Calculated properties

NbPa3K4O12 (No. 229) / r2SCAN meta-GGA / Vzz at the K nucleus -1.17 ×10²¹ V/m² / K quadrupolar asymmetry parameter ηQ 0.00 / magnitude of the K quadrupole coupling constant 1.71 MHz / highest nuclear quadrupole resonance frequency of potassium 0.855 MHz / Vzz at the Pa nucleus 9.71 ×10²¹ V/m² / Pa quadrupolar asymmetry parameter ηQ 0.00
Rb2FrSiF7 (No. 127) / r2SCAN meta-GGA / Vzz at the Fr nucleus -11.4 ×10²¹ V/m² / Fr quadrupolar asymmetry parameter ηQ 0.00 / Vzz at the Rb nucleus -0.97 ×10²¹ V/m² / Rb quadrupolar asymmetry parameter ηQ 0.60 / magnitude of the Rb quadrupole coupling constant 3.12 MHz / highest nuclear quadrupole resonance frequency of rubidium 1.65 MHz
Ga2PdRhLa (No. 119) / r2SCAN meta-GGA / Vzz at the Pd nucleus 0.95 ×10²¹ V/m² / Pd quadrupolar asymmetry parameter ηQ 0.00 / magnitude of the Pd quadrupole coupling constant 15.1 MHz / highest nuclear quadrupole resonance frequency of palladium 4.53 MHz / Vzz at the Ga nucleus -1.78 ×10²¹ V/m² / Ga quadrupolar asymmetry parameter ηQ 0.02
BiZr3 (No. 123) / r2SCAN meta-GGA / Vzz at the Bi nucleus -9.14 ×10²¹ V/m² / Bi quadrupolar asymmetry parameter ηQ 0.00 / magnitude of the Bi quadrupole coupling constant 93.3 MHz / highest nuclear quadrupole resonance frequency of bismuth 15.6 MHz
Pd8Ge2As (No. 12) / r2SCAN meta-GGA / Vzz at the Ge nucleus -1.77 ×10²¹ V/m² / Ge quadrupolar asymmetry parameter ηQ 0.63 / magnitude of the Ge quadrupole coupling constant 8.39 MHz / highest nuclear quadrupole resonance frequency of germanium 1.35 MHz / Vzz at the As nucleus 2.10 ×10²¹ V/m² / As quadrupolar asymmetry parameter ηQ 0.70
WV8Ta3 (No. 156) / r2SCAN meta-GGA / Vzz at the W nucleus 1.22 ×10²¹ V/m² / W quadrupolar asymmetry parameter ηQ 0.00
CaMg3Ir (P21/m) / r2SCAN meta-GGA / Vzz at the Ca nucleus 3.51 ×10²¹ V/m² / Ca quadrupolar asymmetry parameter ηQ 0.45 / magnitude of the Ca quadrupole coupling constant 3.46 MHz / highest nuclear quadrupole resonance frequency of calcium 0.726 MHz
GaZnSr (No. 12) / r2SCAN meta-GGA / Vzz at the Sr nucleus 2.96 ×10²¹ V/m² / Sr quadrupolar asymmetry parameter ηQ 0.06 / magnitude of the Sr quadrupole coupling constant 21.8 MHz / highest nuclear quadrupole resonance frequency of strontium 3.64 MHz / Vzz at the Zn nucleus 3.90 ×10²¹ V/m² / Zn quadrupolar asymmetry parameter ηQ 0.29
MoPbRbO5 (No. 15) / r2SCAN meta-GGA / Vzz at the Mo nucleus 2.37 ×10²¹ V/m² / Mo quadrupolar asymmetry parameter ηQ 0.01 / magnitude of the Mo quadrupole coupling constant 1.26 MHz / highest nuclear quadrupole resonance frequency of molybdenum 0.377 MHz
BaLi2PH (No. 63) / r2SCAN meta-GGA / Vzz at the Li nucleus 0.108 ×10²¹ V/m² / Li quadrupolar asymmetry parameter ηQ 0.38 / magnitude of the Li quadrupole coupling constant 0.104 MHz / highest nuclear quadrupole resonance frequency of lithium 0.053 MHz / Vzz at the Ba nucleus 15.6 ×10²¹ V/m² / Ba quadrupolar asymmetry parameter ηQ 0.62
Nb3O7F (Cmmm) / r2SCAN meta-GGA / Vzz at the F nucleus 13.7 ×10²¹ V/m² / F quadrupolar asymmetry parameter ηQ 0.08
V2ScK2RbO8 (No. 164) / r2SCAN meta-GGA / Vzz at the V nucleus -2.50 ×10²¹ V/m² / V quadrupolar asymmetry parameter ηQ 0.00 / magnitude of the V quadrupole coupling constant 3.15 MHz / highest nuclear quadrupole resonance frequency of vanadium 0.674 MHz
Al2Ba3Ge4 (No. 12) / r2SCAN meta-GGA / Vzz at the Al nucleus 0.89 ×10²¹ V/m² / Al quadrupolar asymmetry parameter ηQ 0.48 / magnitude of the Al quadrupole coupling constant 3.16 MHz / highest nuclear quadrupole resonance frequency of aluminum 0.910 MHz
Yb2P2O7 (No. 12) / r2SCAN meta-GGA / Vzz at the P nucleus 6.60 ×10²¹ V/m² / P quadrupolar asymmetry parameter ηQ 0.10
CdCu2Cl4 (No. 111) / r2SCAN meta-GGA / Vzz at the Cu nucleus 0.35 ×10²¹ V/m² / Cu quadrupolar asymmetry parameter ηQ 0.80 / magnitude of the Cu quadrupole coupling constant 1.88 MHz / highest nuclear quadrupole resonance frequency of copper 1.04 MHz / Vzz at the Cd nucleus -2.29 ×10²¹ V/m² / Cd quadrupolar asymmetry parameter ηQ 0.00
Al10Mn2La (No. 63) / r2SCAN meta-GGA / Vzz at the La nucleus 2.12 ×10²¹ V/m² / La quadrupolar asymmetry parameter ηQ 0.84 / magnitude of the La quadrupole coupling constant 10.5 MHz / highest nuclear quadrupole resonance frequency of lanthanum 2.09 MHz / Vzz at the Mn nucleus -1.01 ×10²¹ V/m² / Mn quadrupolar asymmetry parameter ηQ 0.88
Sr2GdCu2RuO8 (Ru-1212) (No. 127) / r2SCAN+U / Vzz at the Ru nucleus -14.5 ×10²¹ V/m² / Ru quadrupolar asymmetry parameter ηQ 0.00 / magnitude of the Ru quadrupole coupling constant 161 MHz / highest nuclear quadrupole resonance frequency of ruthenium 48.3 MHz
Sn2PaK3Te6 (No. 12) / r2SCAN+rVV10 / Vzz at the Pa nucleus 10.5 ×10²¹ V/m² / Pa quadrupolar asymmetry parameter ηQ 0.07 / Vzz at the Sn nucleus -1.87 ×10²¹ V/m² / Sn quadrupolar asymmetry parameter ηQ 0.07
Ti6SiC4 (No. 63) / r2SCAN meta-GGA / Vzz at the Si nucleus 2.53 ×10²¹ V/m² / Si quadrupolar asymmetry parameter ηQ 0.22
AgPd2Y3 (No. 123) / r2SCAN meta-GGA / Vzz at the Pd nucleus -0.90 ×10²¹ V/m² / Pd quadrupolar asymmetry parameter ηQ 0.00 / magnitude of the Pd quadrupole coupling constant 14.4 MHz / highest nuclear quadrupole resonance frequency of palladium 4.31 MHz / Vzz at the Ag nucleus 1.47 ×10²¹ V/m² / Ag quadrupolar asymmetry parameter ηQ 0.00
AlAgSc4 (No. 12) / r2SCAN meta-GGA / Vzz at the Ag nucleus 4.05 ×10²¹ V/m² / Ag quadrupolar asymmetry parameter ηQ 0.71 / Vzz at the Al nucleus 0.55 ×10²¹ V/m² / Al quadrupolar asymmetry parameter ηQ 0.98 / magnitude of the Al quadrupole coupling constant 1.93 MHz / highest nuclear quadrupole resonance frequency of aluminum 0.513 MHz
Ba2Pt3Ga5 (Ibam) / r2SCAN meta-GGA / Vzz at the Ba nucleus -2.37 ×10²¹ V/m² / Ba quadrupolar asymmetry parameter ηQ 0.41 / magnitude of the Ba quadrupole coupling constant 13.5 MHz / highest nuclear quadrupole resonance frequency of barium 6.96 MHz
Ni2SrGeP (No. 107) / r2SCAN meta-GGA / Vzz at the Sr nucleus -1.64 ×10²¹ V/m² / Sr quadrupolar asymmetry parameter ηQ 0.00 / magnitude of the Sr quadrupole coupling constant 12.1 MHz / highest nuclear quadrupole resonance frequency of strontium 2.02 MHz / Vzz at the Ni nucleus -1.52 ×10²¹ V/m² / Ni quadrupolar asymmetry parameter ηQ 0.69
BaSn(SO4)2 (P-3) / r2SCAN meta-GGA / Vzz at the Ba nucleus -3.18 ×10²¹ V/m² / Ba quadrupolar asymmetry parameter ηQ 0.00 / magnitude of the Ba quadrupole coupling constant 18.1 MHz / highest nuclear quadrupole resonance frequency of barium 9.07 MHz / Vzz at the Sn nucleus -4.66 ×10²¹ V/m² / Sn quadrupolar asymmetry parameter ηQ 0.00